Computed values

Crystal; Space group; System; Method; Remark; Result
IGZO (ZnInGaO4); R3m; Mn_Zn defect; r2SCAN with HSE06 band edges; "less sure for a partly filled d or f shell; an unsure finite-size correction; the host's gap may be too narrow; this method missed its lab check"; "(+3/+2) CTL above the VBM 0.86 eV; (+3/+2) CTL below the CBM 2.16 eV"
the reaction Ta(C2H5)F4* → Ta(C2H4)F4* + H* on Al-terminated Al3Ta(110); -; -; rev-vdW-DF2; the barrier may be too low, as DFT didn't follow the whole path; "carbon-hydrogen distance in the activated complex (bond being broken) 1.76 Å; imaginary frequency of the transition state (magnitude, rigid slab) 366 cm^-1; net Bader charge of the adsorbate at the transition state -2.14 e; ΔZPE‡ (forward) -0.10 eV"
a-Al2O3/a-In3GaZn2O8 interface with a nearby oxygen vacancy; -; with the Fermi level at the a-In3GaZn2O8 VBM and O2 molecules as reference state, 2.3 Å into a-In3GaZn2O8 from interface 1, bonds to 2 gallium and 1 zinc; HSE06 hybrid DFT; "one site in one model; not converged with the cell's size; not checked against measurements"; formation energy of the +1 charge state 1.62 eV
Mo(110) surface with a 1/2 ML (2×1) oxygen overlayer in threefold sites; -; S atom (bonded to 2 C, and to Mo of the surface) of intact adsorbed thiophene, surface concentration Γ = 0.89 nm⁻²; r2SCAN ΔSCF on r2SCAN+rVV10 geometries; its lab check passed, but had no case like this; S 2p3/2 core-level binding energy relative to E_F (calibrated against one experimental peak) 164.00 eV